Crystal & System & Functional & Electronic energy of the triplet relative to the septet [eV] \\
\hline
gaseous MoCp⁻ & septet, anion of: (cyclopentadienyl)molybdenum & B2GP-PLYP-D3(BJ)//ωB97X-D3(BJ) & 0.51 \\
gaseous Mo(MeCp)⁻ & septet, anion of: (methylcyclopentadienyl)molybdenum & ωB97M-V//ωB97X-D3(BJ) & 0.63 \\